Simulation summary

product complex of the gas-phase ligand exchange Cu(acac)2 + Al(CH3)3 → Cu(acac)(CH3) + Al(acac)(CH3)2, doublet; acac: acetylacetonate / ωB97X-D3(BJ) / Cu-O distance (bond that the reaction breaks) 2.10 Å / Cu-O Mayer bond order (bond that the reaction breaks) 0.25 / Al-C distance (bond that the reaction breaks) 4.56 Å / Al-C Mayer bond order (bond that the reaction breaks) 0.00 / Cu-C distance (bond that the reaction forms) 1.95 Å / Cu-C Mayer bond order (bond that the reaction forms) 1.02
transition state of the gas-phase ligand exchange Cu(P(CH3)3)(acac) + SiH3N(CH3)2 → Cu(N(CH3)2)(P(CH3)3) + SiH3OC(CH3)(CHC(CH3)(O)), singlet path; acac: acetylacetonate / ωB97X-D3(BJ) / Cu-O distance (breaking bond) 1.99 Å / Cu-O Mayer bond order (breaking bond) 0.42 / Si-N distance (breaking bond) 1.77 Å / Si-N Mayer bond order (breaking bond) 1.01 / Cu-N distance (forming bond) 3.02 Å / Cu-N Mayer bond order (forming bond) 0.00
the gas-phase protolysis Cu(hfac)(cod) + CH3OH → Cu(CH3O)(cod) + Hhfac, Hhfac: hexafluoroacetylacetone (enol), cod: 1,5-cyclooctadiene, hfac: hexafluoroacetylacetonate / ωB97X-D3(BJ) / Cu-O distance (reacting bond in the first reactant) 1.99 Å / Cu-O Mayer bond order (reacting bond in the first reactant) 0.80 / Hirshfeld charge on the Cu in the first reactant 0.42 e / H-O distance (reacting bond in the second reactant) 0.96 Å / H-O Mayer bond order (reacting bond in the second reactant) 0.98
product complex of the gas-phase ligand exchange Cu(dmap)2 + AlCl3 → Cu(dmap)Cl + Al(dmap)Cl2, doublet; dmap: 1-dimethylamino-2-propoxide / ωB97X-D3(BJ) / Cu-O distance (bond that the reaction breaks) 1.94 Å / Cu-O Mayer bond order (bond that the reaction breaks) 0.41 / Al-Cl distance (bond that the reaction breaks) 4.74 Å / Al-Cl Mayer bond order (bond that the reaction breaks) 0.00 / Cu-Cl distance (bond that the reaction forms) 2.19 Å / Cu-Cl Mayer bond order (bond that the reaction forms) 0.90